Computed values

| Formula | Symmetry | System | Theory | Remark | Magnetization M [μB per atom] | experimental value |
|---|---|---|---|---|---|---|
| BaAs2V2O8 | R-3 | - | r2SCAN | - | 0.00 | - |
| MoWNb2O8 | C2/m | +1.6% biaxial strain in the (100) plane | PBE | - | 0.08 | - |
| Fe7BiO12 | Cm | - | PBE+U | - | 0.25 | - |
| YCrO3 (yttrium chromite) | Pm-3m | - | r2SCAN | not the ground state | 0.60 | - |
| CoS2 | Pa-3 | - | AM05 | - | 0.00 | saturation moment per atom = 0.28 μB (pyrite) |
| Ti2Cr2AgCuS8 | Imm2 | - | r2SCAN+rVV10 | - | 0.43 | - |
| Cu2OSe | P-6m2 | at 6 GPa | PBE | - | 0.05 | - |
| MnTiSr2O6 | Fm-3m | - | LDA | not the ground state | 0.30 | - |